a germanium vacancy (V_Ge) in the vicinity of the Ge(001)-GeO2 interface (0.9 Å into the Ge from interface 1, at a site bonded to 2 Ge + 2 O) was studied in TASK (remark: one site in one model; shallow levels aren't counted; the defect moves or rebonds away from this site; includes a wider rearrangement of the stack), where its stable charge with the Fermi level at the VBM of Ge equals 0.00 e and its stable charge with the Fermi level at the CBM of Ge equals -2 e.
a germanium vacancy (V_Ge) in the vicinity of the Ge(001)-SiO2 interface (7.7 Å on the Ge side of interface 1, site bonded to 4 Ge atoms) was studied in HISS (remark: one site in one model; shallow levels aren't counted), where its stable charge with the Fermi level at the VBM of Ge equals 0.00 e and its stable charge with the Fermi level at the CBM of Ge equals -3 e.